r²SCAN+rVV10//rev-vdW-DF2 predicts that solid In(py)Br3 (crystalline molecular solid, Pbca phase, Z = 8 per primitive cell) (remark: the same calculation in rev-vdW-DF2 missed its lab check on differences between like compounds; the crystal's structure is less sure, from a coarse mesh) has an electronic energy change on sublimation (no vibrational terms) of 121.0 kJ/mol and a latent heat of sublimation at 298 K of 115.6 kJ/mol.
HSEsol gives the V_In-Si_Ga associate in indium gallium zinc oxide [#10] (no cation disorder, lowest-energy defect geometry at each charge) (remark: not checked against measurements) a relaxation volume of the defect with charge -1, electron chemical potential at the VBM of -2.3 Å^3 and a trace of the relaxation volume tensor for q = -1, E_F at the CBM of -5.9 Å^3.
optB88-vdW//r²SCAN+rVV10 predicts that the reaction HfCpCl3 → Hf(C5H5)Cl2* + Cl* (HfCpCl3 = trichloro(cyclopentadienyl)hafnium) at a full inhibitor layer of acetylacetone (enol) (bound by Hacac → C5H7O2* + ½ H2; 2.7 per nm²) on bare Cu(111) surface (1.48 nm² of surface per supercell) (remark: not checked against measurements; the inhibitors move aside, over an unknown barrier) has a reaction energy from the separated reactants to the adsorbed products of -0.10 eV.
rev-vdW-DF2 predicts that an ordered monolayer of the alkyne C12H5F17 (Si-H* + R-C≡CH → Si-CH=CHR*, R = 1H,1H,2H,2H-perfluorodecyl) on H–Si(100)-2×1 (two H per dimer, one on each Si) (Γ = 2.26 molecules nm⁻², 2/cell) (remark: this kind of calculation missed its lab check; such changes were mostly too negative) has a vacuum level shift ΔE_vac on coating, excluding band bending of 0.51 eV.